Simulation summary

Q: What does r2SCAN+U give for Sr2YMn3O8 (space group P4/mmm)?
A: The mean Sr on-site force constant is 95 N/m, the mean Y on-site force constant is 174 N/m, the mean Mn on-site force constant is 314 N/m and the mean O on-site force constant is 144 N/m.

Task: estimate the r2SCAN+U result for SrMnTeO6 (space group P312) (remark: without LO-TO splitting).
Answer: top zone-centre optical mode 699 cm⁻¹

Task: estimate the r2SCAN+U result for monoclinic HfV2O6 (space group #12) (at 600 K).
Answer: lattice contribution to the thermal conductivity along a within one grain of size 100 nm 2.3 W/(m·K), lattice thermal conductivity along the b axis within a single 100 nm grain 3.7 W/(m·K) and phonon thermal conductivity in the c direction inside one 100 nm grain 3.0 W/(m·K)

Q: What does r²SCAN give for orthorhombic Ba2Ta2O7 (space group #63) (at 600 K)?
A: The frequency at which the normalised accumulated lattice thermal conductivity reaches 50% is 91 cm⁻¹ and the frequency at which the normalised accumulated lattice thermal conductivity reaches 90% is 371 cm⁻¹.

Q: What does r²SCAN give for the Zn 2p level in thortveitite-type Zn2V2O7 (reference: zinc, in space group 194)?
A: The EB referred to the valence-band maximum (VBM) is 1019.49 eV, the core-level shift is -2.31 eV, the initial-state component of the XPS chemical shift is -4.20 eV and the core-level shift due to final-state effects is 1.88 eV.

Task: estimate the r2SCAN + spin-orbit coupling result for cubic YRhTe (space group #216) (remark: The undoped crystal's own electrons and holes change the coefficient by 10 μV/K or more up to 10¹⁹ per cm³ at 900 K, and the second set's often at heavier doping and lower temperature too. Those values hang on the gap, and on giving electrons and holes the same relaxation time. r2SCAN usually makes a gap too narrow. HSE06 gives these bands a gap of 0.79 eV).
Answer: intrinsic S at room temperature (DOS scattering model) -414 μV K⁻¹, intrinsic S at T = 600 K (DOS scattering model) -89 μV K⁻¹ and intrinsic S at T = 900 K (DOS scattering model) 32 μV K⁻¹

Task: estimate the HSE06 + spin-orbit coupling result for tetragonal Rh2WO6 (space group #136).
Answer: intrinsic S at T = 900 K (DOS scattering model) -660 μV K⁻¹

Task: estimate the r2SCAN + spin-orbit coupling result for valence-band holes in tetragonal Pd5GaP (space group #123) (remark: The undoped crystal's own electrons and holes change the coefficient by 10 μV/K or more up to 10²⁰ per cm³ at 300 K, up to 10²¹ at 600 K and up to 10²¹ at 900 K, and the second set's often at heavier doping and lower temperature too. Those values, of which some even have their sign reversed, hang on the overlap, and on giving electrons and holes the same relaxation time. r2SCAN can close a real gap).
Answer: thermopower at room temperature for a doping level of 1e+18 cm⁻³ -2 μV K⁻¹, thermopower at room temperature for a doping level of 1e+19 cm⁻³ -2 μV K⁻¹, thermopower at room temperature for a doping level of 1e+20 cm⁻³ -2 μV K⁻¹ and thermopower at room temperature for a doping level of 1e+21 cm⁻³ 0 μV K⁻¹